DFT results

crystal & symmetry & case & method & result \\
\hline
solid solution of 45 mol% InP in GaP, Be-doped at a level of 10^18.27 cm⁻³, grown under hydrogen (10^−1 bar, 1000 °C, anion share 0.55) and thermally annealed at 475 °C & - & - & HSE (33% exact exchange) defect energies in mass action & log₁₀(p/cm⁻³) 18.17; log10 of the number of compensating elementary charges per cm³ 14.66 \\
SrAu & Pm-3m & (110) surface & PBE & surface energy γ 0.50 J/m2 \\